Computed values

According to r²SCAN, CsNaS in No. 129 has a high-frequency dielectric constant ε∞ (r2SCAN) of 3.61.
At the PBE level, ordered Cs0.5Rb0.5F in No. 227 shows a density ρ of 4.08 g/cm³, an energy relative to competing phases of 6 meV atom⁻¹ and an E_coh per atom of 3.59 eV atom⁻¹.
According to r²SCAN, Fe2NaO4Rb in No. 7 has a density ρ of 3.84 g/cm³, an energy relative to competing phases of 42 meV atom⁻¹ and an E_coh per atom of 4.56 eV atom⁻¹.
According to r²SCAN, SmIn6Sb in Cmcm has a formation energy of -0.3 eV atom⁻¹.
At the r2SCAN+rVV10 level, Ba3In2O4S2 in No. 38 shows a net spin moment of 0.0 Bohr magnetons per atom.
According to HSE06, K2NiF5 in P4/mmm has a formation energy of -2.5 eV atom⁻¹.
According to r²SCAN, Sr2Zn9Ga8 in R-3m has a formation energy of -0.1 eV atom⁻¹.
At the r2SCAN+rVV10 level, IOTl3 in No. 194 shows a net spin moment of 0.0 Bohr magnetons per atom.